Task: estimate the DFT (r2SCAN) result for BaMg2RhIn in P4/mmm.
Answer: g(E_F) 0.52 per eV per atom

Task: estimate the DFT (r2SCAN) result for Y2ScSn2 in P4/mbm.
Answer: g(E_F) 0.75 per eV per atom

Q: What does DFT (r2SCAN) give for Nb4InC2Bi in P-6m2?
A: The g(E_F) is 0.42 per eV per atom.

Q: What does DFT (r2SCAN) give for Ta5SnB2 in I4/mcm?
A: The g(E_F) is 0.33 per eV per atom.

Q: What does DFT (r2SCAN) give for Sr2Ni3AgAs4 in P-4m2?
A: The g(E_F) is 0.35 per eV per atom.

Q: What does DFT (r2SCAN) give for CoCu in R-3m?
A: The g(E_F) is 0.53 per eV per atom.

Q: What does DFT (r2SCAN) give for Ti5ZnSn3 in P6_3/mcm?
A: The g(E_F) is 0.61 per eV per atom.

Task: estimate the DFT (r2SCAN) result for Zr4AlSn in I422.
Answer: g(E_F) 0.78 per eV per atom

Q: What does DFT (r2SCAN) give for La3Ru4Si12 in Cmce?
A: The g(E_F) is 0.24 per eV per atom.

Q: What does DFT (r2SCAN) give for Ni2Pt3 in R-3m?
A: The g(E_F) is 0.47 per eV per atom.

Q: What does DFT (r2SCAN) give for Th2OsAg in P2_1/m?
A: The g(E_F) is 0.61 per eV per atom.

Q: What does DFT (r2SCAN) give for SrHg2In2 in I4/mmm?
A: The g(E_F) is 0.38 per eV per atom.

Q: What does r²SCAN+rVV10 give for Hg4Te2SeS in I-42m?
A: The g(E_F) is 0.007 per eV per atom.

Task: estimate the r²SCAN+rVV10 result for Tl3Sc2PaS6 in C2/m.
Answer: g(E_F) 0.36 per eV per atom

Task: estimate the DFT (r2SCAN) result for CeMg2P2 in P-3m1.
Answer: g(E_F) 0.40 per eV per atom

Q: What does DFT (r2SCAN) give for GdNi12B6 in Cmc2_1?
A: The g(E_F) is 0.44 per eV per atom.